Compound, Space group, Method, Remark, Heat of formation [eV atom⁻¹], lab value
WC-type MoN, -, DFT (LDA), -, -0.96, "MoN (phase not stated): formation enthalpy -70 kJ/mol, or -0.363 eV/atom"
Ba2PbGeO6, P4/mmm, MACE-MPA-0 (machine-learned potential), -, -2.01, -
NaKNb2O6, "R3, no. 146", DFT (LDA), -, -3.01, -
HfZrIrP, Pm, DFT-PBEsol, doubtful: it includes the strain energy of another functional's geometry, -1.09, -